HSE06 on r²SCAN geometries gives 30° Shockley partial dislocation with an Ti interstitial in Si (Fd-3m) (Burgers vector 1/6⟨112⟩, line along ⟨110⟩, glide plane (111), core structure: glide set, with its core atoms paired along the line, one defect per 15.4 Å of line) (remark: the same calculation in r2SCAN missed its lab check) an Eb to the dislocation (q = +1, Eb > 0 attractive) of 0.11 eV and an Eb to the dislocation (q = 0, Eb > 0 attractive) of 0.19 eV.